Simulation summary

At the r²SCAN level, a Ga atom (neighbours O at 1.80, 1.83, 1.88 and 1.89 Å; nearest metal Ga at 3.07 Å; 4.41 Å from the defect) at an O vacancy holding one H (charge 0; as H on metal; the missing O was bonded to 3 Ga; nearest metals Ga at 1.6 Å, Ga at 1.7 Å, Ga at 1.9 Å, Zn at 3.2 Å and Ga at 3.3 Å) in Ga-Zn-O in the amorphous phase (Ga:Zn at. ratio 5:1) (remark: a learned potential made the glass; this form is never the stable one in HSE06) shows a net s spin on the atom (in its PAW sphere) of 0.011 electrons, a net p spin on the atom (in its PAW sphere) of 0.011 electrons and a net d spin on the atom (in its PAW sphere) of 0.002 electrons.
According to HSE06 on r²SCAN geometries, a Ga atom (neighbours O at 1.84, 1.85, 1.89 and 1.91 Å; nearest metal Ga at 3.01 Å; 4.41 Å from the defect) at an O vacancy holding one H (charge 0; as H on metal; the missing O was bonded to 3 Ga; nearest metals Ga at 1.8 Å, Ga at 1.8 Å, Ga at 2.5 Å, Ga at 3.1 Å and Ga at 3.4 Å) in amorphous Ga2O3 (remark: a learned potential made the glass; this form is never the stable one in HSE06) has a net s spin on the atom (in its PAW sphere) of 0.005 electrons, a net p spin on the atom (in its PAW sphere) of 0.005 electrons and a net d spin on the atom (in its PAW sphere) of 0.001 electrons.
According to HSE06 on r²SCAN geometries, a Ga atom (neighbours O at 1.78, 1.86, 1.90 and 1.91 Å; nearest metal Ga at 2.76 Å; 4.15 Å from the defect) at an O vacancy (charge +1; the missing O was bonded to 1 Ga and 3 Zn; nearest metals Zn at 1.9 Å, Zn at 1.9 Å, Ga at 2.0 Å, Zn at 2.1 Å and Zn at 3.7 Å) in Ga-Zn-O in the amorphous phase (Ga:Zn at. ratio 1:1) (remark: a learned potential made the glass; this form is never the stable one in HSE06) has a net s spin on the atom (in its PAW sphere) of 0.007 electrons, a net p spin on the atom (in its PAW sphere) of 0.007 electrons and a net d spin on the atom (in its PAW sphere) of 0.001 electrons.
At the LAK on r²SCAN geometries level, an In atom (neighbours O at 2.05, 2.08, 2.11, 2.16 and 2.22 Å; nearest metal Ga at 3.00 Å; 5.55 Å from the defect) at an O vacancy (charge +1; the missing O was bonded to 2 In and 1 Ga; nearest metals In at 2.0 Å, In at 2.2 Å, Ga at 2.8 Å, Zn at 3.8 Å and Zn at 4.0 Å) in amorphous InGaZnO4 of low density (5.53 g/cm³) (remark: a learned potential made the glass; this form is never the stable one in HSE06) shows a net s spin on the atom (in its PAW sphere) of 0.001 electrons, a net p spin on the atom (in its PAW sphere) of 0.001 electrons and a net d spin on the atom (in its PAW sphere) of 0.001 electrons.
At the r²SCAN level, an O atom (neighbours Ga at 1.88 Å (which has 3 O), Ga at 1.91 Å (4 O), Zn at 2.10 Å (5 O), In at 2.33 Å (5 O); 2.9 Å from the defect) at an O vacancy (charge +1; the missing O was bonded to 1 Ga and 2 Zn; nearest metals Ga at 1.8 Å, Zn at 2.0 Å, Zn at 2.2 Å, In at 2.9 Å and Ga at 3.4 Å) in amorphous In-Ga-Zn oxide (In:Ga:Zn = 5:1:3) (remark: a learned potential made the glass; this form is never the stable one in HSE06) shows a net s spin on the atom (in its PAW sphere) of 0.004 electrons and a net p spin on the atom (in its PAW sphere) of 0.036 electrons.
At the HSE06 on r²SCAN geometries level, an O atom (neighbours Ga at 1.82 Å (which has 3 O), Zn at 1.92 Å (4 O), Zn at 2.04 Å (5 O); 2.93 Å from the defect) at an O vacancy (charge +1; the missing O was bonded to 2 Ga and 2 Zn; nearest metals Zn at 1.7 Å, Ga at 1.8 Å, Ga at 2.2 Å, Zn at 2.9 Å and Ga at 3.6 Å) in amorphous Ga-Zn oxide (Ga:Zn = 1:2) (remark: a learned potential made the glass; this form is never the stable one in HSE06) shows a net s spin on the atom (in its PAW sphere) of 0.005 electrons and a net p spin on the atom (in its PAW sphere) of 0.067 electrons.
According to HSE06 on r²SCAN geometries, an O atom (neighbours Zn at 2.00 Å (which has 4 O), Zn at 2.04 Å (4 O), Zn at 2.16 Å (4 O), In at 2.19 Å (5 O); 2.37 Å from the defect) at interstitial H (charge 0; as H on metal; nearest metals Zn at 1.6 Å, Zn at 1.8 Å, In at 2.7 Å, Zn at 2.9 Å and Zn at 2.9 Å) in In-Zn-O in the amorphous phase (In:Zn at. ratio 1:5) (remark: a learned potential made the glass; the structure isn't a minimum in HSE06; this form is never the stable one in HSE06) has a net s spin on the atom (in its PAW sphere) of 0.006 electrons and a net p spin on the atom (in its PAW sphere) of 0.124 electrons.
According to r²SCAN, an In atom (neighbours O at 2.05, 2.09, 2.17, 2.17 and 2.28 Å; nearest metal In at 2.92 Å; 2.22 Å from the defect) at an O vacancy (charge +1; the missing O was bonded to 3 In; nearest metals In at 2.0 Å, In at 2.2 Å, In at 2.8 Å, Ga at 3.3 Å and Ga at 3.9 Å) in In-Ga-Zn oxide (amorphous, 1:2:1 metal atomic ratio) (remark: a learned potential made the glass; this form is never the stable one in HSE06) has a net s spin on the atom (in its PAW sphere) of 0.035 electrons, a net p spin on the atom (in its PAW sphere) of 0.039 electrons and a net d spin on the atom (in its PAW sphere) of 0.012 electrons.
At the r²SCAN level, an O atom (neighbours Ga at 1.83 Å (which has 4 O), Zn at 1.91 Å (4 O), In at 2.16 Å (5 O); 2.75 Å from the defect) at an O vacancy holding two H (charge +1; as two H on metals; the missing O was bonded to 1 In, 1 Ga and 2 Zn; nearest metals Ga at 1.7 Å, Zn at 1.9 Å, Zn at 2.3 Å, In at 2.8 Å and Zn at 3.5 Å) in amorphous In-Ga-Zn oxide (In:Ga:Zn = 1:3:2) (remark: a learned potential made the glass; this form is never the stable one in HSE06) shows a net s spin on the atom (in its PAW sphere) of 0.001 electrons and a net p spin on the atom (in its PAW sphere) of 0.020 electrons.
According to r²SCAN, an In atom (neighbours O at 2.12, 2.15, 2.23, 2.23, 2.24 and 2.33 Å; nearest metal Zn at 2.89 Å; 4.93 Å from the defect) at an O vacancy (charge +1; the missing O was bonded to 1 In, 1 Ga and 1 Zn; nearest metals Ga at 1.6 Å, In at 2.3 Å, Zn at 2.6 Å, Ga at 3.4 Å and Zn at 3.5 Å) in In-Ga-Zn oxide (amorphous, 2:1:1 metal atomic ratio) (remark: a learned potential made the glass; this form is never the stable one in HSE06) has a net s spin on the atom (in its PAW sphere) of 0.002 electrons, a net p spin on the atom (in its PAW sphere) of 0.001 electrons and a net d spin on the atom (in its PAW sphere) of 0.001 electrons.
At the r²SCAN level, an H atom (neighbours Ga at 1.70 Å (which has 4 O), Zn at 1.81 Å (3 O); nearest O at 2.53 and 2.58 Å) at an O vacancy holding one H (charge 0; as H on metal; the missing O was bonded to 2 Ga and 1 Zn; nearest metals Ga at 1.8 Å, Ga at 2.0 Å, Zn at 2.1 Å, Ga at 2.9 Å and Ga at 3.6 Å) in amorphous In-Ga-Zn oxide (In:Ga:Zn = 1:4:1) (remark: a learned potential made the glass; it may ionize in a larger cell; this form is never the stable one in HSE06) shows a net s spin on the atom (in its PAW sphere) of 0.028 electrons.
According to HSE06 on r²SCAN geometries, a Zn atom (neighbours O at 1.95, 1.96, 1.98 and 2.12 Å; nearest metal Zn at 2.75 Å; 2.27 Å from the defect) at an O vacancy (charge +1; the missing O was bonded to 1 Ga and 3 Zn; nearest metals Ga at 1.8 Å, Zn at 2.3 Å, Zn at 2.3 Å, Zn at 2.4 Å and Zn at 3.5 Å) in Ga-Zn-O in the amorphous phase (Ga:Zn at. ratio 1:5) (remark: a learned potential made the glass; this form is never the stable one in HSE06) has a net s spin on the atom (in its PAW sphere) of 0.000 electrons, a net p spin on the atom (in its PAW sphere) of 0.002 electrons and a net d spin on the atom (in its PAW sphere) of 0.006 electrons.
At the LAK on r²SCAN geometries level, an O atom (neighbours Ga at 1.87 Å (which has 4 O), In at 2.12 Å (5 O), In at 2.13 Å (4 O); 2.33 Å from the defect) at an O vacancy (charge +1; the missing O was bonded to 2 In and 1 Ga; nearest metals Ga at 1.7 Å, In at 1.9 Å, In at 2.7 Å, Ga at 3.1 Å and Ga at 3.2 Å) in In-Ga-O in the amorphous phase (In:Ga at. ratio 1:1) (remark: a learned potential made the glass; this form is never the stable one in HSE06) shows a net s spin on the atom (in its PAW sphere) of 0.005 electrons and a net p spin on the atom (in its PAW sphere) of 0.064 electrons.
According to r²SCAN, an In atom (neighbours O at 2.06, 2.09, 2.11, 2.13 and 2.16 Å; nearest metal In at 3.20 Å; 2.17 Å from the defect) at an O vacancy (charge +1; the missing O was bonded to 2 In, 1 Ga and 1 Zn; nearest metals Ga at 1.6 Å, In at 2.2 Å, In at 2.3 Å, Zn at 2.6 Å and Ga at 3.2 Å) in amorphous In-Ga-Zn oxide (In:Ga:Zn = 3:1:1) (remark: a learned potential made the glass; the structure isn't a minimum in HSE06; it may ionize in a larger cell; this form is never the stable one in HSE06) has a net s spin on the atom (in its PAW sphere) of 0.003 electrons, a net p spin on the atom (in its PAW sphere) of 0.001 electrons and a net d spin on the atom (in its PAW sphere) of 0.002 electrons.
At the HSE06 on r²SCAN geometries level, an H atom (neighbours Zn at 1.70 Å (which has 4 O), In at 2.30 Å (4 O); nearest O at 2.31 and 2.46 Å) at interstitial H (charge 0; as H on metal; nearest metals Zn at 1.7 Å, In at 2.3 Å, Zn at 2.5 Å, Ga at 2.6 Å and Ga at 3.2 Å) in In-Ga-Zn oxide (amorphous, 1:3:6 metal atomic ratio) (remark: a learned potential made the glass; the structure isn't a minimum in HSE06; this form is never the stable one in HSE06) shows a net s spin on the atom (in its PAW sphere) of 0.236 electrons.
According to r²SCAN, a Ga atom (neighbours O at 1.83, 1.87, 1.90 and 2.07 Å; nearest metal Zn at 2.88 Å; 1.73 Å from the defect) at an O vacancy (charge +1; the missing O was bonded to 1 In, 1 Ga and 1 Zn; nearest metals Ga at 1.7 Å, Zn at 1.9 Å, In at 2.1 Å, Zn at 3.3 Å and In at 3.4 Å) in In-Ga-Zn oxide (amorphous, 2:1:2 metal atomic ratio) (remark: a learned potential made the glass; this form is never the stable one in HSE06) has a net s spin on the atom (in its PAW sphere) of 0.032 electrons, a net p spin on the atom (in its PAW sphere) of 0.040 electrons and a net d spin on the atom (in its PAW sphere) of 0.010 electrons.
At the LAK on r²SCAN geometries level, a Zn atom (neighbours O at 1.93, 1.97 and 2.03 Å; nearest metal Zn at 2.89 Å; 1.68 Å from the defect) with the most spin in its sphere at an O vacancy (charge +1; the missing O was bonded to 1 In and 3 Zn; nearest metals Zn at 1.7 Å, Zn at 1.9 Å, In at 2.1 Å, Zn at 2.5 Å and Ga at 3.6 Å) in In-Ga-Zn oxide (amorphous, 1:1:4 metal atomic ratio) (remark: a learned potential made the glass; it may ionize in a larger cell; this form is never the stable one in HSE06) shows a net s spin on the atom (in its PAW sphere) of 0.054 electrons, a net p spin on the atom (in its PAW sphere) of 0.046 electrons and a net d spin on the atom (in its PAW sphere) of 0.009 electrons.
According to r²SCAN, an O atom (neighbours Ga at 1.84 Å (which has 4 O), Ga at 1.85 Å (4 O), Ga at 1.96 Å (5 O); H at 2.12 Å; 2.12 Å from the defect) at interstitial H (charge 0; as unbonded H; nearest metals Ga at 2.2 Å, Ga at 2.9 Å, Ga at 3.0 Å, Ga at 3.1 Å and Ga at 3.1 Å) in amorphous In-Ga oxide (In:Ga = 1:5) (remark: a learned potential made the glass; this form is never the stable one in HSE06) has a net s spin on the atom (in its PAW sphere) of 0.006 electrons and a net p spin on the atom (in its PAW sphere) of 0.078 electrons.
According to r²SCAN, a Zn atom (neighbours O at 2.03, 2.05, 2.06 and 2.08 Å; H at 1.82 Å; nearest metal Zn at 2.97 Å; 1.82 Å from the defect) at interstitial H (charge 0; as H on metal; nearest metals Zn at 1.8 Å, Zn at 1.8 Å, Zn at 2.9 Å, Zn at 3.1 Å and In at 3.6 Å) in In-Zn-O in the amorphous phase (In:Zn at. ratio 1:1) (remark: a learned potential made the glass; this form is never the stable one in HSE06) has a net s spin on the atom (in its PAW sphere) of -0.009 electrons, a net p spin on the atom (in its PAW sphere) of 0.007 electrons and a net d spin on the atom (in its PAW sphere) of 0.053 electrons.
According to HSE06 on r²SCAN geometries, an O atom (neighbours Zn at 1.84 Å (which has 3 O), Zn at 2.00 Å (4 O), Zn at 2.04 Å (4 O), Zn at 2.06 Å (4 O); 2.66 Å from the defect) at an O vacancy holding two H (charge +1; as two H on metals; the missing O was bonded to 4 Zn; nearest metals Zn at 1.7 Å, Zn at 2.0 Å, Zn at 2.5 Å, Zn at 3.2 Å and Zn at 3.5 Å) in In-Zn-O in the amorphous phase (In:Zn at. ratio 1:3) (remark: a learned potential made the glass; the structure isn't a minimum in HSE06; this form is never the stable one in HSE06) has a net s spin on the atom (in its PAW sphere) of 0.003 electrons and a net p spin on the atom (in its PAW sphere) of 0.065 electrons.
At the LAK on r²SCAN geometries level, an In atom (neighbours O at 2.14, 2.20, 2.23 and 2.39 Å; nearest metal Zn at 3.21 Å; 1.85 Å from the defect) with the most spin in its sphere at an O vacancy (charge +1; the missing O was bonded to 1 In, 1 Ga and 1 Zn; nearest metals In at 1.9 Å, Zn at 2.3 Å, Ga at 2.6 Å, In at 3.0 Å and In at 3.2 Å) in amorphous In-Ga-Zn oxide (In:Ga:Zn = 2:3:1) (remark: a learned potential made the glass; this form is never the stable one in HSE06) shows a net s spin on the atom (in its PAW sphere) of 0.224 electrons, a net p spin on the atom (in its PAW sphere) of 0.100 electrons and a net d spin on the atom (in its PAW sphere) of -0.006 electrons.
According to LAK on r²SCAN geometries, an In atom (neighbours O at 2.04, 2.07, 2.13 and 2.15 Å; nearest metal Zn at 3.14 Å; 2.51 Å from the defect) at an O vacancy holding one H (charge 0; as H on metal; the missing O was bonded to 1 In and 2 Ga; nearest metals In at 1.9 Å, Zn at 2.0 Å, In at 2.4 Å, In at 2.5 Å and Ga at 3.4 Å) in In-Ga-Zn oxide (amorphous, 4:1:1 metal atomic ratio) (remark: a learned potential made the glass; the structure isn't a minimum in HSE06; this form is never the stable one in HSE06) has a net s spin on the atom (in its PAW sphere) of -0.003 electrons, a net p spin on the atom (in its PAW sphere) of -0.002 electrons and a net d spin on the atom (in its PAW sphere) of 0.005 electrons.
At the HSE06 on r²SCAN geometries level, an O atom (neighbours Ga at 1.86 Å (which has 4 O), Zn at 1.96 Å (4 O), In at 2.15 Å (3 O); 4.35 Å from the defect) at an O vacancy holding one H (charge 0; as H on metal; the missing O was bonded to 1 In, 1 Ga and 2 Zn; nearest metals Ga at 1.8 Å, Zn at 2.3 Å, In at 2.5 Å, Zn at 2.5 Å and Ga at 3.4 Å) in amorphous In-Ga-Zn oxide (In:Ga:Zn = 1:1:2) (remark: a learned potential made the glass; this form is never the stable one in HSE06) shows a net s spin on the atom (in its PAW sphere) of 0.006 electrons and a net p spin on the atom (in its PAW sphere) of 0.061 electrons.
According to r²SCAN, an In atom (neighbours O at 2.08, 2.09, 2.17, 2.23 and 2.28 Å; nearest metal Zn at 3.08 Å; 2.8 Å from the defect) at interstitial H (charge 0; as H on metal; nearest metals Zn at 1.7 Å, Zn at 1.8 Å, In at 2.8 Å, Zn at 2.9 Å and Zn at 3.3 Å) in In-Zn-O in the amorphous phase (In:Zn at. ratio 1:2) (remark: a learned potential made the glass; the structure isn't a minimum in HSE06; this form is never the stable one in HSE06) has a net s spin on the atom (in its PAW sphere) of -0.001 electrons, a net p spin on the atom (in its PAW sphere) of -0.002 electrons and a net d spin on the atom (in its PAW sphere) of -0.001 electrons.
At the LAK on r²SCAN geometries level, a Ga atom (neighbours O at 1.85, 1.86 and 1.92 Å; nearest metal Ga at 3.02 Å; 1.77 Å from the defect) with the most spin in its sphere at an O vacancy (charge +1; the missing O was bonded to 2 Ga and 2 Zn; nearest metals Ga at 1.8 Å, Zn at 2.1 Å, Ga at 2.4 Å, Zn at 2.5 Å and Ga at 3.4 Å) in amorphous Ga-Zn oxide (Ga:Zn = 2:1) (remark: a learned potential made the glass; this form is never the stable one in HSE06) shows a net s spin on the atom (in its PAW sphere) of 0.160 electrons, a net p spin on the atom (in its PAW sphere) of 0.126 electrons and a net d spin on the atom (in its PAW sphere) of -0.002 electrons.
At the LAK on r²SCAN geometries level, a Ga atom (neighbours O at 1.83, 1.86, 1.89 and 1.98 Å; H at 2.11 Å; nearest metal Ga at 3.08 Å; 2.11 Å from the defect) at interstitial H (charge 0; as H on metal; nearest metals Ga at 2.1 Å, Ga at 2.5 Å, In at 2.5 Å, Ga at 2.6 Å and Ga at 3.1 Å) in In-Ga-O in the amorphous phase (In:Ga at. ratio 1:2) (remark: a learned potential made the glass; this form is never the stable one in HSE06) shows a net s spin on the atom (in its PAW sphere) of -0.007 electrons, a net p spin on the atom (in its PAW sphere) of -0.005 electrons and a net d spin on the atom (in its PAW sphere) of 0.008 electrons.
According to r²SCAN, an O atom (neighbours Zn at 1.95 Å (which has 4 O), Ga at 2.14 Å (5 O), In at 2.19 Å (6 O), In at 2.24 Å (6 O); H at 2.24 Å; 2.24 Å from the defect) at interstitial H (charge 0; as H on metal; nearest metals Zn at 1.7 Å, In at 2.6 Å, In at 2.7 Å, Zn at 3.0 Å and Ga at 3.0 Å) in In-Ga-Zn oxide (amorphous, 3:1:2 metal atomic ratio) (remark: a learned potential made the glass; the structure isn't a minimum in HSE06; this form is never the stable one in HSE06) has a net s spin on the atom (in its PAW sphere) of 0.004 electrons and a net p spin on the atom (in its PAW sphere) of 0.085 electrons.